First-principles data

AlN (space group P4_2/mnm), +2% (110) biaxial strain | r2SCAN | energy relative to the unstrained cell: 11.81 meV/atom | mean in-plane stress, positive in tension: 8.761 GPa
α-SnS, (100) in-plane biaxial strain of +2%, no out-of-plane cell relaxation | PBEsol (remark: doubtful: it relaxed to a cell whose proportions differ from the given one's by over 8%) | energy relative to the unstrained cell: 5.656 meV/atom | mean in-plane stress, positive in tension: 1.824 GPa
YScN2 (space group Pmmn), +0.75% (001) biaxial strain | PET-OMat-S+D3(BJ) (machine-learned potential) | energy relative to the unstrained cell: 1.784 meV/atom | mean in-plane stress, positive in tension: 2.935 GPa
Al5As2P3 (space group R3m), +1.5% biaxial strain in the (0001) plane, other dimensions held | PBEsol | energy relative to the unstrained cell: 5.783 meV/atom | mean in-plane stress, positive in tension: 2.799 GPa
trigonal Se (space group P3121), -3% biaxial strain in the (0001) plane | rev-vdW-DF2 | energy relative to the unstrained cell: 6.128 meV/atom | mean in-plane stress, positive in tension: -1.003 GPa
stishovite (SiO2) (space group P42/mnm), -3% uniaxial strain along [100], other dimensions held | PBEsol | energy relative to the unstrained cell: 9.932 meV/atom | uniaxial stress, positive in tension: -13.63 GPa
8H-SiC (space group P6_3mc), (0001) in-plane biaxial strain of +1%, no out-of-plane cell relaxation | r2SCAN | energy relative to the unstrained cell: 3.907 meV/atom | mean in-plane stress, positive in tension: 6.045 GPa
InAlN2 (space group R3m), -1.6% biaxial strain in the (10-10) plane | r2SCAN | energy relative to the unstrained cell: 7.315 meV/atom | mean in-plane stress, positive in tension: -5.485 GPa
TiS2 (space group P6_3mc), +1.6% (0001) biaxial strain | rVV10 | energy relative to the unstrained cell: 4.719 meV/atom | mean in-plane stress, positive in tension: 2.385 GPa
Al3NAs2 (space group I-4m2), +1.5% biaxial strain in the (001) plane | r2SCAN | energy relative to the unstrained cell: 3.843 meV/atom | mean in-plane stress, positive in tension: 2.301 GPa
Sr4Sb2O (space group I4mm), +2% uniaxial strain parallel to [001] | PBEsol | energy relative to the unstrained cell: 1.694 meV/atom | uniaxial stress, positive in tension: 0.929 GPa
Sr2CrNbO6 (space group C2/m), +1% uniaxial strain parallel to [010] | PET-OMat-S+D3(BJ) (machine-learned potential) (remark: not the ground state) | energy relative to the unstrained cell: 0.887 meV/atom | uniaxial stress, positive in tension: 2.292 GPa
alpha-SnSe (space group Pnma), -1.6% uniaxial strain parallel to [100] | rVV10 | energy relative to the unstrained cell: 1.076 meV/atom | uniaxial stress, positive in tension: -0.750 GPa
K2Li2SeTe (space group P4mm), +1.2% uniaxial strain parallel to [110] | mBEEF | energy relative to the unstrained cell: 0.384 meV/atom | uniaxial stress, positive in tension: 0.518 GPa
Cd4Zn3S5Te2 (space group R3m), +0.5% biaxial strain in the (0001) plane | PET-OMat-S+D3(BJ) (machine-learned potential) | energy relative to the unstrained cell: 0.329 meV/atom | mean in-plane stress, positive in tension: 0.417 GPa
Mg3ZnO4 (space group Pm-3m), -1.5% uniaxial strain along [111] | r2SCAN | energy relative to the unstrained cell: 2.287 meV/atom | uniaxial stress, positive in tension: -4.974 GPa
MgInAlTe4 (space group I-4), +2% uniaxial strain along [100] | PBEsol | energy relative to the unstrained cell: 0.991 meV/atom | uniaxial stress, positive in tension: 0.494 GPa
Hg5SSeTe3 (space group R3m), -2% uniaxial strain parallel to [0001] | PBEsol | energy relative to the unstrained cell: 2.209 meV/atom | uniaxial stress, positive in tension: -1.121 GPa
Cu2CrS4 (space group P-42m), +1% biaxial strain in the (001) plane | rVV10 | energy relative to the unstrained cell: 1.473 meV/atom | mean in-plane stress, positive in tension: 1.133 GPa
Fr2NaGaCl5F (space group I4mm), [110]–[001] shear strain: +1.8% | PET-MAD-S 1.6 (machine-learned potential) | energy relative to the unstrained cell: 0.323 meV/atom | shear stress: 0.276 GPa
D019 Ni3In, +4.5% (11-20) biaxial strain | N12 (remark: doubtful) | energy relative to the unstrained cell: 35.02 meV/atom | mean in-plane stress, positive in tension: 9.919 GPa
2H-GaP, -1.5% (11-20) biaxial strain | GFN1-xTB (tight binding) | energy relative to the unstrained cell: 4.594 meV/atom | mean in-plane stress, positive in tension: -2.211 GPa
InAl2GaBAs5 (space group Cm), (001) in-plane biaxial strain of +3%, no out-of-plane cell relaxation | PBEsol | energy relative to the unstrained cell: 19.32 meV/atom | mean in-plane stress, positive in tension: 4.476 GPa
Cu3N (space group Pm-3m), +2.4% biaxial strain in the (110) plane, other dimensions held | r2SCAN | energy relative to the unstrained cell: 13.00 meV/atom | mean in-plane stress, positive in tension: 6.024 GPa